Compound; Space group; Case; experiment; Functional; Energy at which optical absorption first reaches 10 per micrometre [eV]; Reflectivity R(λ = 589 nm) [%]; Refractive index at 589 nm; Imaginary refractive index (589 nm); Refractive index at 193 nm; Imaginary refractive index (193 nm)
cerium zirconium sulfide CeZrS4; #129; 2:2 superlattice; -; DFT-HSE06; 2.107; 41.34; 4.554; 0.456; 1.949; 1.857
aluminum arsenide AlAs; #136; -; AlAs (zincblende, F-43m): refractive index 3 (at 900 nm, approximate); DFT-PBEsol; 2.578; 33.54; 3.750; 0.092; 1.132; 2.624
Pb3SnSe2Te2; #8; -; -; PBE0; 1.944; 47.57; 5.366; 0.644; 0.833; 1.804
ordered Mg0.75Zn0.25Se0.5S0.5; #35; 1:1 superlattice; -; mBJ; 4.798; 12.21; 2.074; 0.000; 2.846; 1.157